Calculated properties

According to r2SCAN+U, AmCrSrBaO$_{6}$ (C2/c, monoclinic) has a formation energy of -2.88 eV atom⁻¹.
At the r2SCAN+rVV10 level, Pb$_{2}$Ba$_{6}$NF (Fm-3m, cubic) shows a formation energy of -1.32 eV atom⁻¹.
At the DFT (r2SCAN) level, PaLaLiN$_{3}$ (Cmcm, orthorhombic) shows a formation energy of -1.54 eV atom⁻¹.
According to r2SCAN+rVV10, RbCsGeSeS$_{2}$ (C2/m, monoclinic) has a formation energy of -1.11 eV atom⁻¹.
According to DFT (r2SCAN), V$_{6}$CP$_{2}$ (C2/m, monoclinic) has a formation energy of -0.77 eV atom⁻¹.
At the r2SCAN+rVV10 level, C$_{10}$H$_{18}$CuN$_{6}$S$_{2}$ (P-1, triclinic) shows a formation energy of -0.05 eV atom⁻¹.
At the r2SCAN+rVV10 level, C$_{12}$H$_{13}$Fe$_{2}$NO$_{6}$S$_{2}$ (P-1, triclinic) shows a formation energy of -0.37 eV atom⁻¹.
According to DFT (r2SCAN), Ga$_{3}$Ca$_{2}$ (Fdd2, orthorhombic) has a formation energy of -0.52 eV atom⁻¹.
At the DFT (r2SCAN) level, Ba2Sr6RhIn (Fm-3m) shows a formation energy of -0.15 eV atom⁻¹.
At the DFT (r2SCAN) level, AlZn$_{2}$Ba (Cmcm, orthorhombic) shows a formation energy of -0.23 eV atom⁻¹.
At the r2SCAN+rVV10 level, ReTl$_{2}$I$_{4}$Cl$_{2}$ (C2/m, monoclinic) shows a formation energy of -0.61 eV atom⁻¹.
At the DFT (r2SCAN) level, Ca3Ag2Al7 (R-3m) shows a formation energy of -0.34 eV atom⁻¹.